HSE run on Hf2NbAl (Cmcm), -1% uniaxial strain along [001] finished: density of states within about 0.2 eV of the Fermi level = 0.572 states/eV per atom, energy relative to the unstrained cell = 1.221 meV/atom, uniaxial stress, positive in tension = -1.880 GPa
GGA-PBEsol run on MnCo2In3 (P4/mmm) finished: energy of formation = 0.13 eV/atom
HSE run on In3Al2Sb3As2 (Cm), under biaxial strain of +2% in the (001) plane finished: longest distance from In to its first shell of neighbours = 2.852 Å, strain normal to the (001) plane = -1.612 %
r2SCAN+rVV10 run on Sn2SSe3 (Cm) finished: mean electron mass = 0.55 m_e
r²SCAN run on MgFe2Pd9 (I4/mmm), I4/mmm ordered phase, 56% dissimilar pairs finished: net moment = 0.76 μB/atom
GGA-PBEsol run on InGa5Al2P2As6 (Fmm2), under biaxial strain of -3% in the (001) plane finished: hole mass (harmonic mean over directions) = 0.144 m_e, energy relative to the unstrained cell = 15.49 meV/atom, mean in-plane stress, positive in tension = -3.708 GPa
r²SCAN run on Rb2SBr4 (I4/mmm), +4.5% shear strain between [100] and [001] finished: computed band gap = 2.10 eV
vdW-DF-C09 run on SnBr2 (P-3m1) finished: bulk modulus = 20 GPa
rVV10 run on C2N2Se (Pbca), at the lattice parameters of C2N2S finished: hole mass (harmonic mean over directions) = 1.734 m_e
GGA-PBEsol run on Pd2In3 (P-3m1), +1.2% biaxial strain in the (0001) plane finished: density of states within about 0.2 eV of the Fermi level = 0.298 states/eV per atom, mean in-plane stress, positive in tension = 2.158 GPa
r²SCAN run on ReCo3 (P6_3/mmc) (remark: doubtful) finished: elastic constant C33 = 585.4 GPa, elastic constant C44 = 130.3 GPa, Poisson's ratio (Hill average) = 0.283, longitudinal speed of sound in a polycrystal = 5.938 km/s, transverse speed of sound in a polycrystal = 3.265 km/s, elastic Debye temperature = 484.2 K
GGA-PBEsol run on antiperovskite Sr3GeO (Pnma), +2.4% [010] uniaxial strain, lateral dimensions fixed finished: energy relative to the unstrained cell = 4.050 meV/atom, uniaxial stress, positive in tension = 2.114 GPa